Crystal & System & Theory & Remark & per-cell infrared absorption intensity for light polarized normal to the surface [km/mol] \\
\hline
α-cristobalite SiO2(101) with 4.9 single silanols per nm² & band of the Si-O stretch of OH bonded to Si (mixed with the bend of OH bonded to Hf and Si; bend of OH bonded to Si; the higher in wavenumber of 2 such; one mode per cell) at the reacting site after the step Hf-O-H* + SiH3(NiPr2) → Hf-O-SiH3* + HNiPr2 (earlier: HfCl4 binds at O-H and loses Cl as HCl, then H2O replaces the grafted group's Cl with OH, releasing HCl (three times)), 1.6 nm² cell & r²SCAN+rVV10 & not checked against measurements; the product may have lower forms & 7.5 \\
clean Si(001)-2×1 & band of the bend of SiH bonded to three Si (2 modes per cell) at the reacting site after the step GeH3CH3(g) → GeH2CH3* + H* (at the two atoms of one dimer (bare Si and bare Si)), 2.4 nm² cell & rev-vdW-DF2 & not checked against measurements; the product may have lower forms & 0.5 \\